Calculated properties

Within HSE06 on r2SCAN geometries, diamond (Fd-3m structure) in which indium substitutes for 1.56% of the carbon atoms (2.8×10²¹ impurities per cubic centimeter) (periodic array of neutral dopants, at the undoped r2SCAN lattice, no spin-orbit coupling) (remark: not checked against measurements; the valence band edge is ill-defined) is found to have a theoretical centre of gravity of the lowest majority-spin impurity band in the gap above the valence-band edge of 0.16 eV, a theoretical lowest majority-spin in-gap impurity band, lower edge relative to the valence band maximum of -0.15 eV, a theoretical maximum energy of the lowest majority-spin defect band in the gap above the valence band edge of 1.00 eV, an electron filling of the lowest-lying majority-spin impurity band within the bandgap of 100 %, a localization on In of the lowest majority-spin impurity band in the gap of 26 % and a share on In's neighbours of the lowest majority-spin impurity band in the gap of 37 %.
AlSb (F-43m) with O on 6.25% of the Sb sites (1.1×10²¹ cm⁻³) (periodic array of neutral dopants, at the undoped r2SCAN+rVV10 lattice, site symmetry 3m, no spin-orbit coupling) was studied in r²SCAN (remark: not checked against measurements), where its theoretical centre of gravity of the lowest majority-spin impurity band in the gap above the valence-band edge equals 0.37 eV, its theoretical lowest majority-spin in-gap impurity band, lower edge relative to the valence band maximum equals 0.08 eV, its theoretical maximum energy of the lowest majority-spin defect band in the gap above the valence band edge equals 0.46 eV, its electron filling of the lowest-lying majority-spin impurity band within the bandgap equals 100 %, its localization on O of the lowest majority-spin impurity band in the gap equals 7 % and its share on O's neighbours of the lowest majority-spin impurity band in the gap equals 26 %.